formula & symmetry & theory & result \\
\hline
Co1 I1 Se1 & Pmmn, No. 59 & r²SCAN+rVV10 & layer net moment 0.05 μB per formula unit; layer thickness between outermost nuclei 5.75 Å; layer strain when freed -0.3 %; layer spacing in the crystal 8.46 Å; shortest contact between layers 4.04 Å \\
CrPSe4 & C2/m & r²SCAN+rVV10 & layer net moment 3 μB per formula unit; layer thickness between outermost nuclei 3.91 Å; layer spacing in the crystal 6.42 Å; shortest contact between layers 3.73 Å \\